DFT results

Task: estimate the r2SCAN with semicore states result for an In atom (bonded to 6 O at 2.08 to 2.41 Å) in amorphous InGaZnO₄ quenched at 3 K/ps (defect-free, melt-quenched sample 7) (remark: such values missed their lab check, which had only other elements; a learned potential made the glass).
Answer: ¹¹⁵In NMR quadrupolar coupling parameter C_Q -90 MHz